SnO₂ (P42/mnm) with a substitutional titanium concentration of 1.7×10²¹ cm⁻³ (6.25% of the tin positions) (periodic array of neutral dopants, at the undoped r2SCAN lattice, no spin-orbit coupling) was studied in TASK on r2SCAN geometries (remark: not checked against measurements), where its mean energy of the third-lowest Ti d level in the conduction band (above the valence band edge) equals 5.58 eV, its bottom of the third-lowest Ti d level in the conduction band (above the valence band edge) equals 5.15 eV, its top of the third-lowest Ti d level in the conduction band (above the valence band edge) equals 6.30 eV, its filling of the third-lowest Ti d level in the conduction band equals 0.0 % and its share on Ti of the third-lowest Ti d level in the conduction band equals 47 %.
Within r2SCAN (VASP), Tl on Ga's site at the coherent twin boundary on (111) in GaAs (gallium monoarsenide) in F4̄3m, #216 (a rotation twin, charge 0) (remark: not checked against measurements) is found to have a ΔE_seg (site adjacent to the fault plane, nearest position, negative = segregation favored) of -0.035 eV.
Within PBEsol, polar o-ZrO₂ with 6.25% of the cations replaced by Si ((111) film at +1% biaxial strain, one quasi-random Zr30Si2O64 cell, uniform polarization reversal through the tetragonal structure) (remark: the same calculation in r2SCAN+rVV10 missed its lab check; the polar phase is strongly distorted; real films switch at far lower fields) is found to have an intrinsic E_c from the steepest slope of the path (forward) of 11.0 MV/cm and an E_c,int from the path's maximum slope, backward direction of 22.8 MV/cm.
An In atom (bonded to 4 O; to 5 O without the defect; 2.15 Å from the defect) at an O vacancy (charge +2; the missing O was bonded to 4 In; nearest metals In at 2.1 Å, In at 2.2 Å, In at 2.4 Å, In at 2.8 Å and Zn at 3.0 Å) in amorphous indium-zinc oxide (1:2 In:Zn) was studied in LAK on r2SCAN geometries (remark: such values missed their lab check, which had only other elements; a learned potential made the glass; includes a lasting rearrangement of the glass), where its ¹¹⁵In NMR quadrupolar coupling parameter C_Q equals 218 MHz.
Within r2SCAN+rVV10//rev-vdW-DF2, surface-bound CN on the mixed Co/Si-terminated (100) plane of CoSi (1.17 nm² cell) (remark: not checked against measurements; the surface itself rearranges; the slab's lower magnetic state isn't used) is found to have an average formation energy per adsorbate at a coverage of 8.5 nm⁻², relative to gas-phase CH₄, NH₃ and H₂ of 2.84 eV.
Within harmonic transition-state theory on RPBE//rev-vdW-DF2, dissociation of adsorbed SiBrI₂ into SiI₂* and Br* on Si-terminated NbSi₂(101̄2) is found to have a log₁₀ of the forward rate constant k_f (s⁻¹) at 200 °C of 9.4, a log₁₀ of the forward rate constant k_f (s⁻¹) at 300 °C of 9.9 and a log₁₀ of the forward rate constant k_f (s⁻¹) at 400 °C of 10.3.
cyclo-CH(CH₂CH₃)CH₂CH₂CH₂CH₂ adsorbed on Ir(211) was studied in optB88-vdW//rev-vdW-DF2 (remark: the same calculation in rev-vdW-DF2 missed its lab check), where its chemisorption or physisorption energy (negative if bound) equals -1.08 eV and its formation energy referenced to gas-phase CH₄ and H₂ equals 3.57 eV.
face-centered cubic lanthanum metal (r2SCAN structure) was studied in r2SCAN+SOC + Boltzmann transport with a constant mean free path (remark: the same calculation in r2SCAN missed its lab check; the structure isn't fully relaxed; the lattice has imaginary phonons at 295 K in one or more functionals), where its apparent carrier concentration from the magnitude of the mean Hall coefficient at 295 K equals 102 ×10²² cm⁻³ and its μ_H(295 K) per nm of mean free path equals 0.0755 cm²/(V s).
Within HSE06, Pd₃Ga₇ in Im3̄m, #229 (r2SCAN structure) is found to have a Sharvin conductance per unit area through the (001) plane of 0.451 ×10¹⁵ S/m², a Sharvin conductance per unit area through the (110) plane of 0.414 ×10¹⁵ S/m² and a Sharvin conductance per unit area through the (111) plane of 0.426 ×10¹⁵ S/m².
Within r2SCAN+rVV10, a 3-layer stack of MoSi2N4 in AbBcBbA BcCaCcB CbBaBbC stacking (sites lettered from the bottom, anions in capitals) (remark: not checked against measurements) is found to have an energy of the valence band top at the Gamma point measured from the vacuum level above of -5.324 eV, a contribution of layer 1 from the bottom to the valence band maximum of 87 %, a contribution of layer 2 from the bottom to the valence band maximum of 12 %, a contribution of layer 3 from the bottom to the valence band maximum of 1 %, a K-valley conduction band edge E_c relative to the vacuum level on the upper side of -3.561 eV and a layer-projected weight of the conduction band minimum (CBM) on layer 1 from the bottom of 0.00 %.
Within optB88-vdW//rev-vdW-DF2, the TiI adsorbate on the Si termination of TiSi(210) (axis convention b < c < a) (remark: the same calculation in rev-vdW-DF2 missed its lab check) is found to have a ΔE_f (vs. Ti(s), HI(g), H₂(g)) of -1.55 eV.
Within RPBE ΔSCF on r2SCAN+rVV10 geometries, a Si atom (bonded to N and 3 C) of intact adsorbed trimethyl(pyrrolidino)silane on bare Ru(0001) (coverage 0.99 per nm²) (remark: not checked against measurements; the hole is probably overscreened in this small cell) is found to have a core-level Si 2p3/2 binding-energy shift (relative to Si bonded to N and 3 C in gaseous SiMe3(NC4H8), after adding the adsorbate-free surface's work function) of 0.29 eV.